Q: What does rev-vdW-DF2 give for the H adatom on CH3-precovered, Si-terminated TaSi2(10-12) (7.9 CH3 per nm²) (periodic surface cell of 1.53 square nanometres) (remark: this method missed its lab check on clean surfaces; the surface itself rearranges; the layer has a lower arrangement that the search missed)?
A: The formation energy (against H2(g)) is -0.73 eV and the change in adsorption energy from the clean surface (positive if weaker) is -0.37 eV.

Q: What does DD-PBE0 on HSE06 geometries give for the Mn_Si defect in zinc blende Si0.5Ge0.5 (an ordered alloy, charge +1, spin 1, about Td symmetry, nucleus: Si with 4 Ge at 2.40 Å, 5.55 Å from the atom with the most spin, mean of 6 alike) (remark: may be spin-contaminated; the isotropic part lacks core polarization)?
A: The isotropic ²⁹Si hyperfine coupling a is -0.59 MHz and the axial ²⁹Si hyperfine coupling b (A∥ = a + 2b) is -0.25 MHz.

Task: estimate the ωB97M-V/SMD//B3LYP-D4 result for the aqueous cleavage of the Ge-Ge bond of Ge(OGeH3)(GeH3)2-GeH3 (a cluster model of germanium under its native oxide) by HF2⁻ (3 further explicit waters, etchant at 1 mol/L, direct path with no adduct) (remark: this method missed its lab check).
Answer: Gibbs energy of the reactant complex relative to the separated reactants (25 °C) 23.2 kJ/mol, Gibbs energy of the first transition state relative to the separated reactants (Ge-F forms and Ge-Ge breaks, 25 °C) 117.5 kJ/mol, Gibbs energy of the intermediate relative to the separated reactants (with the bond broken and a new group on the center, 25 °C) 108.0 kJ/mol, Gibbs energy of the second transition state relative to the separated reactants (H transfer, 25 °C) 122.7 kJ/mol and Gibbs energy of the product complex relative to the separated reactants (25 °C) 10.2 kJ/mol

Task: estimate the r2SCAN molecular dynamics result for the recoil ejection of HfBr from the surface of monoclinic HfO2(-111), initially bare, with O replaced by 2 Br at 3.1 per nm² (outward-normal kick to the whole HfBr group incl. shared ligands, 4 Hf-O, 1 Hf-Br and 1 Br-Hf bonds to the surface, Hf 2.50 Å below the highest atom, 1.31 nm² cell, 0 K, one trajectory, 27.44 eV recoil).
Answer: gain in potential energy (at 101.82 fs) 12.74 eV, gain in potential energy (at 123.02 fs) 14.90 eV, gain in potential energy (at 148.61 fs) 16.39 eV, gain in potential energy (at 177.53 fs) 17.13 eV, gain in potential energy (at 210.26 fs) 18.48 eV and gain in potential energy (at 239.96 fs) 18.32 eV

Task: estimate the r2SCAN+rVV10//rev-vdW-DF2 result for the reaction RhCp(CO)2(g) + 29/6 O3(g) → Rh(s) + 7 CO2(g) + 5/2 H2O(g) (remark: this method missed its lab check, putting depositions too far uphill).
Answer: electronic reaction energy -39.91 eV, reaction free energy with each gas at 1 bar (200 °C) -41.81 eV, reaction free energy with each gas at 1 bar (300 °C) -42.27 eV and reaction free energy with each gas at 1 bar (400 °C) -42.71 eV

Q: What does r2SCAN+rVV10//rev-vdW-DF2 give for Al(CH3CH(CH2)CH3)3 adsorbed on Al/Ni-terminated NiAl(110) precovered with 2.4 Me-amd per nm² (1.64 nm² cell, Me-amd: N,N'-dimethylacetamidinate) (remark: the same calculation in rev-vdW-DF2 missed its lab check on clean surfaces; it may split as it lands; an adsorbed state may be short-lived; it binds differently on the clean surface)?
A: The change in adsorption energy from the clean surface (positive if weaker) is 0.62 eV.

Q: What does r²SCAN give for a Zn atom (bonded to 4 O; 3.80 Å from the defect) at an O vacancy with one H 2.2 Å away (charge -1; as H on metal; the missing O was bonded to 1 In and 3 Zn; the metals nearest to the vacant site are Zn at 1.5 Å, In at 1.9 Å, Zn at 2.4 Å, Zn at 2.5 Å and Zn at 3.7 Å) in amorphous indium gallium zinc oxide with an atomic ratio of In:Ga:Zn = 2:1:2 (remark: not checked against measurements; a learned potential made the glass; metals trap two of the electrons, and in HSE06 such forms are almost never as stable as charge +1; without the cell's charged background, about 0.2 eV higher per unit of positive charge; with the core hole its sign may differ)?
A: The initial-state Zn 1s binding-energy shift (relative to its element's mean in the defect-free film) is 0.06 eV and the initial-state Zn 1s binding-energy shift (relative to the same atom without the defect) is -0.01 eV.

Q: What does DLPNO-CCSD(T)/CBS//B3LYP-D4 plus ωB97M-V/SMD solvation give for aqueous hydrolysis of the silicon–nitrogen bond by H2O in silicon nitride modeled as the SiF3-N(SiH3)2 cluster (without additional explicit water molecules, etchant 1 mol L⁻¹, associative route) (remark: this method missed its lab check; the change with temperature is unreliable; ωB97M-V's Si-N barriers are far below those from measured etch rates)?
A: The log10 of the Eyring rate per bond in s⁻¹ (80 °C, in pure water) is -6.4 and the log10 of the Eyring rate per bond in s⁻¹ (160 °C, in pure water) is -3.8.

Task: estimate the optB86b-vdW on r2SCAN geometries result for dissolved Os in silver [Fm-3m] (remark: the same calculation in r2SCAN missed its lab check on differences between solutes).
Answer: equilibrium activation energy of diffusion by vacancies, from its most stable site 2.49 eV

Q: What does rev-vdW-DF2 give for the band of the antisymmetric N-H stretch of NH2 bonded to Si (one mode per cell) at the reacting site after the step N-H* + Hf(NMe2)4 → N-Hf(NMe2)3* + HNMe2 on β-Si3N4(10-10) (NH2: 4.5 nm⁻², NH: 4.5 nm⁻²) (slab model with a cell area of 1.3 nm²) (remark: such values missed their lab check in r2SCAN+rVV10; the product may have lower forms)?
A: The harmonic wavenumber is 3511 cm-1.

Q: What does RPBE-D3//r2SCAN+rVV10 give for SiMe3Cl adsorbed on hydroxylated α-Al2O3(0001), with 5.1 terminal OH and 5.1 bridging OH per nm² (coverage 0.73 per nm², reacted: split into SiC3H9 (on O) and Cl (on Al), 1 Si-Cl bond opened) (remark: not checked against measurements; other products may be lower)?
A: The reactive adsorption energy from the gas (negative if exothermic) is -1.33 eV.

Task: estimate the ωB97X-D3(BJ) result for gaseous Mo(N(CH3)2)3(HCOO).
Answer: dipole moment 1.60 D

Task: estimate the optB88-vdW//rev-vdW-DF2 result for the decomposition of surface-bound HCOOH to surface-bound CHOH and O on Ir(111) with 2.9 coadsorbed CH2CHCH2 per nm² (periodic surface cell of 1.03 square nanometres) (remark: not checked against measurements).
Answer: reaction energy (each species adsorbed separately) 0.31 eV

Task: estimate the ωB97M-V//ωB97X-D3(BJ) result for the gas-phase dissociative ionization e⁻ + VHEt3 → VEt3⁺ (rearranged) + H + 2 e⁻ (remark: not checked against measurements).
Answer: thermochemical threshold energy at 0 K 8.46 eV

Q: What does r2SCAN+rVV10 on rev-vdW-DF2 geometries give for an ordered monolayer of the carboxylic acid C7H6O2 (R-COOH → RCOO* + H*, R = phenyl, H* on a surface anion) on unpassivated (110) face of rutile-structured GeO2 (remark: this kind of calculation missed its lab check; sensitive to the slab's thickness)?
A: The packing density with the lowest energy per molecule (out of 2.8, 3.74 and 4.2) is 2.80 molecules/nm².

Q: What does ωB97M-V/C-PCM//B3LYP-D4 give for hydrolytic Si–Br bond cleavage by aqueous acid (H3O⁺) in the Si(SiH3)3–Br cluster model of halogen-etched Si (with 1 more explicit water and 1 M etchant, adduct-forming associative path) (remark: this method missed its lab check; with so few waters the separated reactants lie too high, so the etchant seems too reactive)?
A: The Gibbs energy of the reactant complex relative to the separated reactants (25 °C) is 50.8 kJ/mol, the Gibbs energy of the intermediate relative to the separated reactants (adduct, 25 °C) is 84.6 kJ/mol and the Gibbs energy of the product complex relative to the separated reactants (25 °C) is 85.8 kJ/mol.

Task: estimate the PBEsol result for the band of the C-H stretch of CH bonded to two C and Ru (4 modes per cell) at the reacting site after the step Si-H* + Ru(EtCp)(dmpd) → Si-Ru(EtCp)* + Hdmpd (dmpd = 2,4-dimethylpentadienyl) on Si(100)-(2×1), with one H on each dimer atom (1.2 nm² cell) (remark: not checked against measurements; the product may have lower forms).
Answer: infrared intensity (per cell, field normal to the surface) 1.2 km/mol

Task: estimate the r2SCAN molecular dynamics result for the recoil ejection of O from the surface of initially clean Ru(0001) with 11.9 O atoms added per nm² (single trajectory, topmost O bonded to 3 Ru atoms of the slab and given 5.392 eV of kinetic energy along the outward normal, 0.76 nm² supercell, T = 0 K).
Answer: magnetic moment within the O's atomic spheres (at 7.06 fs) 0.00 μB, magnetic moment within the O's atomic spheres (at 16.97 fs) 1.11 μB, magnetic moment within the O's atomic spheres (at 32.61 fs) 1.38 μB and magnetic moment within the O's atomic spheres (at 53.61 fs) 1.50 μB

Q: What does rev-vdW-DF2 give for Rh in place of one Pd atom in the top plane of the Pd(111) surface (remark: this method missed its lab check on pure metals)?
A: The substitution energy (Rh taken from solid Rh, Pd returned to solid Pd) is 0.58 eV and the segregation energy (from the like site 4.5 Å deep, negative if this site is favored) is 0.32 eV.

Q: What does LDA give for RbNbO3 with the perovskite structure (stress-free, space group Amm2, pseudocubic axes a ≤ b ≤ c) (remark: not checked against measurements; the perovskite cell is probably only metastable; the structure is a saddle, not a minimum)?
A: The mean bond angle at the anions that join octahedra is 172.4 degrees and the largest deviation of a cell angle from 90° is 0.1 degrees.

Task: estimate the PBE0-D3(BJ)//ωB97X-D3(BJ) result for the gas-phase reaction WH2Cp2 + TiCl4 → WHCp2Cl + TiHCl3 (remark: not checked against measurements; the saddle lies below the separated products).
Answer: activation enthalpy at 298 K (from separated reactants, singlet path) 77.4 kJ/mol

Task: estimate the r²SCAN result for silver in place of an tungsten atom in amorphous W39Si23N38 (mean of the per-site values) (remark: a learned potential made the glass).
Answer: Bader charge of Ag 0.01 e, Bader volume of Ag 16.5 Å³, magnetic moment of Ag 0 μB and distance from Ag to its nearest atom 2.26 Å

Q: What does HSE06 give for O on As's site in zinc-blende AlAs [F-43m] (net spin 0 μB at charge +1 and 1 μB at charge 0)?
A: The transition level above valence band (+1/0) is 1.42 eV and the transition level below conduction band (+1/0) is 0.66 eV.

Q: What does r²SCAN give for a regular Si-Si bond with added F near the interface of SiO2 on Si(001) (model 2) (1.9 Å into the Si from interface 1) (remark: one site in one model; the passivant doesn't stay bonded at the defect; the defect moves or rebonds away from this site; its rebonding leaves an atom further out short of a bond; not checked against measurements)?
A: The binding energy (positive if bound) relative to interstitial F 7.2 Å into the Si (Fermi level at the CBM of Si) is 1.31 eV.

Q: What does HSE06 on r2SCAN+rVV10 geometries give for zinc blende GaN co-doped with 12.5% Zn and 4.17% W on the cation sites (zero external stress, random alloy modelled by one Ga40Zn6W2N48 SQS) (remark: not checked against measurements)?
A: The highest filled level relative to the wurtzite phase's (aligned at the anions) is 0.02 eV and the lowest empty level relative to the wurtzite phase's (aligned at the anions) is -0.15 eV.

Task: estimate the optB86b-vdW result for HfSSe (Se-Hf-S from the top) on HfSe2 halfway between AbC AcB and AbC BaC stacking (site order bottom to top, uppercase = anion, coherently strained layers) (remark: not checked against measurements).
Answer: electrostatic potential step (vacuum above minus below) -18.7 mV

Q: What does optB86b-vdW on r2SCAN geometries give for vacancy-mediated Cr diffusion in hafnium nitride [Fm-3m] (Hf-substitutional, in a pair with V_Hf, rich limits at Δμi = 0 or zero vacancy formation energy, whichever is reached first, without other compounds) (remark: the same calculation in r2SCAN missed its lab check; diffusion in real samples may be far faster)?
A: The activation energy of diffusion with equilibrium vacancies (Hf-rich) is 4.84 eV and the activation energy of diffusion with equilibrium vacancies (N-rich) is 3.18 eV.

Task: estimate the rev-vdW-DF2 result for the dissociation of Al(CH3CH(CH2)CH3)F* into Al(CH3CH(CH2)CH3)* and F* on Al/Ru-terminated RuAl(110) (remark: this method puts whole depositions too far uphill).
Answer: reaction energy (each species adsorbed separately) 0.57 eV

Task: estimate the r2SCAN on HSE06 geometries result for Sc_Zr–F_O in baddeleyite (zirconia) (charge +1, spin 1/2, on the O site with 3 Zr at a mean 2.09 Å, about C1 symmetry, nucleus: Zr with 7 O at 2.04 to 2.26 Å, 2.26 Å from the atom with the most spin) (remark: the isotropic part lacks core polarization; in a test radical the isotropic part was over 25% off the all-electron value).
Answer: axial ⁹¹Zr hyperfine coupling b (A∥ = a + 2b) 0.47 MHz

Task: estimate the HSE06 ΔSCF on r2SCAN+rVV10 geometries result for a surface O atom (bonded to 2 H and Al; donating an H bond to Cl, donating an H bond to O; level with the adsorbate-free surface's top heavy atom) beside intact adsorbed ZrCl4 on AlN(0001) slab with a mixed top termination of 75% Al–OH and 25% Al–H2O (θ = 1.00 nm⁻²) (remark: its lab check passed, but had no case like this; the slab has an unscreened polarization field; the surface is metastable, as it has a lower form; partly dissociated, with a bond stretched by over 18%; the slab's own field lowers the top's lines by roughly 0.55 eV against the substrate's; a bond of the surface opens).
Answer: core-level O 1s binding energy (from the vacuum level of the adsorbate-free surface, calibrated to one measured line) 538.08 eV

Task: estimate the r2SCAN ΔSCF on HSE06 geometries result for an added O atom (bonded to 1 O at 1.41 Å, 1 Zn at 2.01 Å and 1 In at 2.33 Å; 6.2 Å into the amorphous InGaZnO4 from the interface) at interstitial O (charge +2; 6.2 Å into the amorphous InGaZnO4 from the interface) in a stack of amorphous SiO2 on amorphous InGaZnO4 (remark: atoms' shifts narrowly missed their lab check; one small model of the interface; includes a wider rearrangement of the stack; an unsure alignment; atoms move off their sites).
Answer: core-level O 1s binding-energy shift (relative to the mean line inside the amorphous InGaZnO4 without the defect) 2.21 eV

Task: estimate the PBEsol on rescaled r2SCAN geometries result for cleavage on the (11-20) plane of silica [P3121] (alpha-quartz phase, O termination on both faces, corrugated cut with an interlock depth of 1.41 Å) (remark: not checked against measurements; may be of another magnetic state; may depend on the slab's thickness; the slab may have begun to change phase, so it may depend on the thickness; the clean faces are a reconstruction, which may need heat to form).
Answer: relaxed work of separation (both faces together, in the 1×1 cell) 2.61 J/m²